First-principles data

crystal, space group, system, theory, remark, result
"InGaZnO₄ (amorphous, quench rate = 3 K/ps)", -, metal with a share of the trapped electrons at an O vacancy holding one H (charge -1; with two electrons trapped on metals), r2SCAN ΔSCF, "not checked against measurements; a learned potential made the glass; without the cell's charged background, about 0.2 eV higher per unit of positive charge; some sites may ionize in a larger cell; some sites include a lasting rearrangement of the glass; most sites are probably less stable than at charge +1", In 3d core-level shift (CLS) averaged over the 6 sites with 3 O as bonded neighbours and referenced to the mean In binding energy in the defect-free film -0.28 eV; In 3d core-level shift (CLS) averaged over the 6 sites with 4 O as bonded neighbours and referenced to the mean In binding energy in the defect-free film -0.42 eV; In 3d core-level shift (CLS) averaged over the 6 sites with 5 O as bonded neighbours and referenced to the mean In binding energy in the defect-free film -0.41 eV
amorphous In-Ga-Zn-O (In:Ga:Zn = 2:1:1), -, metal with a share of the trapped electrons at an O vacancy holding one H (charge -1; with two electrons trapped on metals), HSE06 ΔSCF on r2SCAN geometries, "not checked against measurements; a learned potential made the glass; without the cell's charged background, about 0.2 eV higher per unit of positive charge; most sites may ionize in a larger cell; some sites aren't minima in HSE06; some sites include a lasting rearrangement of the glass; most sites are probably less stable than at charge +1", "lowest In 3d chemical shift from the mean indium binding energy in the defect-free film (33 sites where the atom is indium) -0.94 eV; In 3d core-level binding energy shift relative to the In average in the defect-free film (maximum over 33 sites where the atom is In) 0.02 eV; In 3d core-level shift (CLS) averaged over the 8 sites with 3 O as bonded neighbours and referenced to the mean In binding energy in the defect-free film -0.56 eV; In 3d core-level shift (CLS) averaged over the 14 sites with 4 O as bonded neighbours and referenced to the mean In binding energy in the defect-free film -0.51 eV; ΔEB(In 3d) averaged over the 3 sites with a first coordination shell of 4 O and 1 H, measured from the mean In value in the film without defects -0.35 eV; In 3d core-level shift (CLS) averaged over the 5 sites with 5 O as bonded neighbours and referenced to the mean In binding energy in the defect-free film -0.67 eV"
amorphous In-Zn oxide (In:Zn = 2:1), -, "In atom (with a share of the trapped electrons; neighbours O at 2.14, 2.15, 2.18 and 2.39 Å; nearest metal In at 2.98 Å; 2.41 Å from the defect) at interstitial H (charge -1; as a hydroxyl; nearest metals In at 2.4 Å, In at 2.5 Å, Zn at 2.6 Å, In at 2.7 Å and In at 2.8 Å)", HSE06 ΔSCF on r2SCAN geometries, "not checked against measurements; a learned potential made the glass; it may ionize in a larger cell; metals trap two of the electrons, and in HSE06 such forms are almost never as stable as charge +1; includes a lasting rearrangement of the glass; without the cell's charged background, about 0.2 eV higher per unit of positive charge", In 3d XPS binding energy shift vs. the mean over In atoms in the defect-free film -0.31 eV
a-SiO₂-coated a-InGaZnO₄, -, In atom (bonded to 5 O at 2.00 to 2.47 Å and 1 S at 2.60 Å; bonded to the added S; 0.3 Å into the amorphous SiO2 from the interface) at an O vacancy with added S (charge 0; 0.7 Å into the amorphous InGaZnO4 from the interface) in a stack, PBEsol ΔSCF on HSE06 geometries, atoms' shifts narrowly missed their lab check; one small model of the interface; includes this model's interface dipole, "In 3d binding energy shift relative to the average inside the defect-free amorphous InGaZnO₄ 0.00 eV; In 3d ΔBE (initial-state part, ref. mean BE inside a-InGaZnO₄ without the defect) -0.12 eV; core-hole relaxation contribution to the In 3d chemical shift vs. the defect-free a-InGaZnO₄ interior average 0.12 eV"
amorphous ternary oxide containing indium and zinc in a mole ratio of 1 to 1, -, "In atom (neighbours O at 2.10, 2.12, 2.18, 2.21, 2.24 and 2.27 Å; nearest metal Zn at 3.14 Å; 3.05 Å from the defect) at interstitial H (charge +1; as a hydroxyl; nearest metals In at 2.6 Å, In at 2.7 Å, In at 2.8 Å, Zn at 3.0 Å and In at 3.1 Å)", LAK ΔSCF on r2SCAN geometries, "not checked against measurements; a learned potential made the glass; without the cell's charged background, about 0.2 eV higher per unit of positive charge", In 3d XPS binding energy shift vs. the mean over In atoms in the defect-free film 0.16 eV
amorphous In-Ga-Zn oxide (In:Ga:Zn = 3:1:1), -, "In atom (with a share of the trapped electrons; neighbours O at 2.09, 2.14 and 2.15 Å; nearest metal In at 2.89 Å; 2.1 Å from the defect) at an O vacancy holding one H (charge -1; as H on metal; the missing O was bonded to 4 In; nearest metals In at 2.1 Å, In at 2.1 Å, In at 2.5 Å, In at 2.6 Å and In at 2.8 Å)", HSE06 ΔSCF on r2SCAN geometries, "not checked against measurements; a learned potential made the glass; it may ionize in a larger cell; metals trap two of the electrons, and in HSE06 such forms are almost never as stable as charge +1; without the cell's charged background, about 0.2 eV higher per unit of positive charge", In 3d XPS binding energy shift vs. the mean over In atoms in the defect-free film -0.92 eV
amorphous In-Ga-Zn-O (In:Ga:Zn = 1:2:1), -, "In atom (with a share of the trapped electrons; neighbours O at 2.21, 2.25, 2.30, 2.31 and 2.32 Å; nearest metal Ga at 2.75 Å; 1.69 Å from the defect) at an O vacancy with one H 2.3 Å away (charge -1; as H on metal; the missing O was bonded to 1 In, 2 Ga and 1 Zn; the metals nearest to the vacant site are Ga at 1.6 Å, In at 1.7 Å, Ga at 2.5 Å, Zn at 2.6 Å and In at 3.7 Å)", r2SCAN ΔSCF, "not checked against measurements; a learned potential made the glass; metals trap two of the electrons, and in HSE06 such forms are almost never as stable as charge +1; without the cell's charged background, about 0.2 eV higher per unit of positive charge", In 3d XPS binding energy shift vs. the mean over In atoms in the defect-free film -0.41 eV
amorphous In-Ga-Zn-O (In:Ga:Zn = 1:3:2), -, "In atom (neighbours O at 2.07, 2.22, 2.24, 2.25, 2.26 and 2.32 Å; nearest metal Ga at 3.10 Å), melt-quench model no. 8, without defects", LAK ΔSCF on r2SCAN geometries, not checked against measurements; a learned potential made the glass, In 3d XPS binding energy shift vs. the mean over In atoms in the defect-free film 0.21 eV
a-HfO₂-coated a-InGaZn₄O₇, -, In atom (bonded to 5 O at 2.04 to 2.32 Å; 3.1 Å from the defect's centre; 0.5 Å into the amorphous InGaZn4O7 from the interface) at an O vacancy (charge +2; 2.0 Å into the amorphous InGaZn4O7 from the interface) in a stack, PBEsol ΔSCF on HSE06 geometries, atoms' shifts narrowly missed their lab check; one small model of the interface; includes a wider rearrangement of the stack; atoms move off their sites, "In 3d binding energy shift relative to the average inside the defect-free amorphous InGaZn₄O₇ 0.53 eV; In 3d ΔBE (initial-state part, ref. mean BE inside a-InGaZn₄O₇ without the defect) 0.58 eV; core-hole relaxation contribution to the In 3d chemical shift vs. the defect-free a-InGaZn₄O₇ interior average -0.05 eV"
amorphous ternary oxide containing indium and gallium in a mole ratio of 1 to 1, -, nearest metal to an H on metal at an O vacancy holding one H (charge -1; with two electrons trapped on metals), LAK ΔSCF on r2SCAN geometries, "not checked against measurements; a learned potential made the glass; without the cell's charged background, about 0.2 eV higher per unit of positive charge; most sites may ionize in a larger cell; some sites aren't minima in HSE06; most sites are probably less stable than at charge +1", "In 3d BE shift vs. the defect-free film's In mean (average of 12 In sites) -0.23 eV; lowest In 3d chemical shift from the mean indium binding energy in the defect-free film (12 sites where the atom is indium) -0.75 eV; In 3d core-level binding energy shift relative to the In average in the defect-free film (maximum over 12 sites where the atom is In) 0.00 eV; ΔEB(In 3d) averaged over the 9 sites with a first coordination shell of 4 O and 1 H, measured from the mean In value in the film without defects -0.21 eV; ΔEB(In 3d) averaged over the 3 sites with a first coordination shell of 5 O and 1 H, measured from the mean In value in the film without defects -0.30 eV"
amorphous ternary oxide containing indium and zinc in a mole ratio of 5 to 1, -, "In atom (with a share of the trapped electrons; neighbours O at 2.13, 2.18, 2.29 and 2.38 Å; nearest metal In at 2.83 Å; 3.25 Å from the defect) at interstitial H (charge -1; as a hydroxyl; nearest metals In at 2.4 Å, Zn at 2.5 Å, In at 2.7 Å, In at 2.9 Å and In at 2.9 Å)", HSE06 ΔSCF on r2SCAN geometries, "not checked against measurements; a learned potential made the glass; it may ionize in a larger cell; metals trap two of the electrons, and in HSE06 such forms are almost never as stable as charge +1; without the cell's charged background, about 0.2 eV higher per unit of positive charge", In 3d XPS binding energy shift vs. the mean over In atoms in the defect-free film -0.18 eV
amorphous In-Ga-Zn-O (In:Ga:Zn = 4:1:1), -, "In atom (with a share of the trapped electrons; neighbours O at 2.15, 2.18, 2.24, 2.27 and 2.30 Å; nearest metal In at 2.86 Å; 3.89 Å from the defect) at interstitial H (charge -1; as a hydroxyl; nearest metals Zn at 2.4 Å, In at 2.6 Å, In at 2.7 Å, In at 3.0 Å and In at 3.3 Å)", HSE06 ΔSCF on r2SCAN geometries, "not checked against measurements; a learned potential made the glass; metals trap two of the electrons, and in HSE06 such forms are almost never as stable as charge +1; includes a lasting rearrangement of the glass; without the cell's charged background, about 0.2 eV higher per unit of positive charge", In 3d XPS binding energy shift vs. the mean over In atoms in the defect-free film -0.36 eV
amorphous In-Ga-Zn-O (In:Ga:Zn = 1:3:6), -, "In atom (with a share of the trapped electrons; neighbours O at 2.16, 2.19, 2.24 and 2.27 Å; nearest metal In at 2.84 Å; 2.75 Å from the defect) at interstitial H (charge -1; as a hydroxyl; nearest metals Zn at 2.5 Å, Zn at 2.6 Å, In at 2.7 Å, In at 2.8 Å and In at 3.1 Å)", HSE06 ΔSCF on r2SCAN geometries, "not checked against measurements; a learned potential made the glass; metals trap two of the electrons, and in HSE06 such forms are almost never as stable as charge +1; without the cell's charged background, about 0.2 eV higher per unit of positive charge", In 3d XPS binding energy shift vs. the mean over In atoms in the defect-free film -0.15 eV
amorphous ternary oxide containing indium and gallium in a mole ratio of 2 to 1, -, "In atom (with a share of the trapped electrons; neighbours O at 2.12, 2.23, 2.28 and 2.43 Å; nearest metal Ga at 2.96 Å; 1.72 Å from the defect) at an O vacancy (charge 0; the missing O was bonded to 2 In and 1 Ga; nearest metals In at 1.7 Å, Ga at 1.9 Å, In at 2.4 Å, In at 3.4 Å and In at 3.4 Å)", LAK ΔSCF on r2SCAN geometries, not checked against measurements; a learned potential made the glass; it may ionize in a larger cell, In 3d XPS binding energy shift vs. the mean over In atoms in the defect-free film -0.63 eV
zinc-blende InP, F-43m, "N on P's site next to S on P's site, charge +1, atom: In with 1 N at 2.22 Å, 2 P at 2.56 Å and 1 S at 2.70 Å, 2.2 Å from the defect", PBEsol ΔSCF on r2SCAN geometries, "such values missed their lab check, which had only other elements; one k-point can split like atoms by about 0.3 eV", In 3d core-electron binding energy shift (ΔCEBE) relative to the pristine lattice 0.62 eV
amorphous In-Ga-Zn-O (In:Ga:Zn = 2:1:3), -, "In atom (neighbours O at 2.07, 2.14, 2.17 and 2.23 Å; H at 1.97 Å; nearest metal Zn at 3.22 Å; 1.97 Å from the defect) at an O vacancy holding one H (charge +1; as H on metal; the missing O was bonded to 2 In and 1 Ga; nearest metals In at 2.1 Å, In at 2.3 Å, Ga at 2.7 Å, Zn at 3.0 Å and Ga at 3.2 Å)", HSE06 ΔSCF on r2SCAN geometries, "not checked against measurements; a learned potential made the glass; includes a lasting rearrangement of the glass; without the cell's charged background, about 0.2 eV higher per unit of positive charge", In 3d XPS binding energy shift vs. the mean over In atoms in the defect-free film 0.58 eV